TiSi2O6 (space group C222), -2.25% biaxial strain in the (100) plane, other dimensions held
functional: GGA-PBEsol
hole mass (harmonic mean over directions): 2.026 m_e
mean in-plane stress, positive in tension: -5.601 GPa

GaAl3B2As6 (space group Cm)
functional: revPBE
hole mass (harmonic mean over directions): 0.213 m_e

In₃Y₂N₅ (space group R3̄m)
functional: GGA-PBEsol
remark: doubtful
hole mass (harmonic mean over directions): 0.733 m_e

SrHfO3 (space group R3m)
functional: LDA (VWN)
remark: doubtful
hole mass (harmonic mean over directions): 1.276 m_e

Mg₄Sb₂O₉ (space group P3̄c1)
functional: GGA-PBE
remark: doubtful
hole mass (harmonic mean over directions): 2.600 m_e

Bi2ScAlO6 (space group P4/mmm)
functional: r²SCAN
remark: doubtful
hole mass (harmonic mean over directions): 1.457 m_e

K2PbO3 (space group Cmcm)
functional: GGA-PBEsol
remark: doubtful
hole mass (harmonic mean over directions): 2.051 m_e

ordered Ge₁.₅Si₁.₅N₄ (space group Pm), (100)-plane biaxial strain: +1.2%
functional: GGA-PBE
hole mass (harmonic mean over directions): 1.187 m_e
mean in-plane stress, positive in tension: 4.249 GPa

ordered Sc₀.₅In₀.₅N (space group C2/m), (001)-plane biaxial strain: -2.25%
functional: GGA-PBEsol
hole mass (harmonic mean over directions): 0.518 m_e
energy relative to the unstrained cell: 14.97 meV/atom
mean in-plane stress, positive in tension: -9.349 GPa

BaHfS3 (space group P3m1)
functional: r²SCAN
hole mass (harmonic mean over directions): 0.874 m_e

MgZn5O6 (space group R3)
functional: PBE+D3(BJ)
hole mass (harmonic mean over directions): 0.594 m_e

Ga5Al3Se8 (space group P3m1)
functional: PBE+D3(BJ)
hole mass (harmonic mean over directions): 0.312 m_e

CdMn2ZnTe4 (space group R3m), +1.6% uniaxial strain along [11-20], other dimensions held
functional: PW91
hole mass (harmonic mean over directions): 0.203 m_e
largest spin moment on one atom: 4.723 μB

GeSe, sheet, +1.5% biaxial strain in its plane
functional: r2SCAN+rVV10
hole mass (harmonic mean over directions): 0.228 m_e

ordered Cs₀.₅Li₀.₅NbO₃ (space group R3)
functional: GGA-PBE
remark: doubtful
hole mass (harmonic mean over directions): 3.024 m_e

ordered Ge₀.₅Si₀.₅O₂ (space group Imm2), pressurized to 2.5 GPa
functional: r²SCAN
remark: doubtful
hole mass (harmonic mean over directions): 1.964 m_e

PbSi₃C₄ (space group Cm)
functional: GGA-PBE
hole mass (harmonic mean over directions): 0.618 m_e

rubidium oxide (Rb₂O) (space group R3̄m)
functional: r²SCAN
remark: doubtful
hole mass (harmonic mean over directions): 4.821 m_e

ordered Sn₀.₂₅Ge₀.₅Si₀.₂₅O₂ (space group Cmm2), (001)-plane biaxial strain: -1%
functional: GGA-PBE
hole mass (harmonic mean over directions): 1.409 m_e
energy relative to the unstrained cell: 2.466 meV/atom
mean in-plane stress, positive in tension: -3.567 GPa

zirconium tetraiodide (ZrI₄) (space group P4̄3m), (001) biaxial strain, ε_∥ = +2%, ε_⊥ = 0
functional: mBJ
remark: doubtful
hole mass (harmonic mean over directions): 2.275 m_e

Al₃AsSb₂ (space group I4̄m2)
functional: GGA-PBE
hole mass (harmonic mean over directions): 0.174 m_e

ordered Ba₀.₅Sr₀.₅ZrO₃ (space group Pmm2), +3% [001] uniaxial strain
functional: DFT-LDA
remark: doubtful
hole mass (harmonic mean over directions): 2.232 m_e

InSc₃S₃Se₃ (space group R3m)
functional: PBE+D3(BJ)
hole mass (harmonic mean over directions): 0.642 m_e

tetragonal Ru₂Ge₃
functional: DFT-LDA
hole mass (harmonic mean over directions): 0.270 m_e

ZnPb₂S₂Se (space group P3m1)
functional: PBE+U
hole mass (harmonic mean over directions): 0.412 m_e

ordered Hf₀.₅Zr₀.₅O₂ (space group Pc), (001)-plane biaxial strain: -1%
functional: GGA-PBEsol
hole mass (harmonic mean over directions): 1.984 m_e
energy relative to the unstrained cell: 3.100 meV/atom
mean in-plane stress, positive in tension: -4.165 GPa

Ba₃B₂As₄ (space group P2₁2₁2₁), (010)-plane biaxial strain: -1%
functional: GGA-PBE
hole mass (harmonic mean over directions): 1.172 m_e

GeSi₂ (space group C2/c), (001)-plane biaxial strain: -2.4%
functional: GGA-PBE
hole mass (harmonic mean over directions): 0.229 m_e
mean in-plane stress, positive in tension: -5.213 GPa

Tl₃AsS₃ (space group R3m), (112̄0)-plane biaxial strain: +1%
functional: GGA-PBEsol
hole mass (harmonic mean over directions): 0.381 m_e
energy relative to the unstrained cell: 0.539 meV/atom
mean in-plane stress, positive in tension: 0.369 GPa

ordered In₀.₅Ga₀.₅Se₀.₂₅Te₀.₇₅ (space group Fmm2), (100) biaxial strain, ε_∥ = +3%, ε_⊥ = 0
functional: GGA-PBE
hole mass (harmonic mean over directions): 0.411 m_e
energy relative to the unstrained cell: 5.561 meV/atom
mean in-plane stress, positive in tension: 0.887 GPa

α-cadmium sulfate
functional: PW91
remark: doubtful
hole mass (harmonic mean over directions): 6.438 m_e

cubic perovskite barium zirconate, sheared by +1.5% between the [001] and [110] axes
functional: GGA-PBE
hole mass (harmonic mean over directions): 1.230 m_e
energy relative to the unstrained cell: 0.847 meV/atom
shear stress: 1.296 GPa